We ran DFT-r2SCAN on zirconium aluminum arsenide (Zr₄AlAs) [P4/mcc, no. 124] and found that its number of electrons in occupied 4p states per As atom is 3.6 and its As 4p-band center vs. E_F (occupied states) is -4.10 eV.